Compound, Case, Functional, Remark, "E_f + Em (lowest formation energy, long-range migration barrier), q = +1 [eV]"
"H interstitial defect in amorphous InGaZnO4, cooling rate = 3 K/ps", "168-atom supercell, sample 4, EF at the CBM, referenced to ½H2", HSE06, "a learned potential made the glass; the activation energy is too high, to judge by measurements", 0.33